Ag(111) surface (Fm-3m, #225), 16.6 Å slab, relaxed in the 1×1 cell, cut between atomic planes 2.37 Å apart, for the Ag atom 2.36 Å below the outermost atom by r²SCAN => out-of-plane displacement Δz from the bulk site (positive outward) -0.01 angstrom, magnitude of the lateral shift from the unrelaxed bulk position 0.00 angstrom, Bader effective charge Q 0.02 e, minimum Ag-Ag distance 2.893 angstrom
gaseous GeFCl, name: chlorofluorogermylene by binary-encounter-Bethe (BEB) theory on Hartree-Fock orbitals with an ωB97M-V threshold => maximum total electron ionization cross section σ_max 6.96 Å²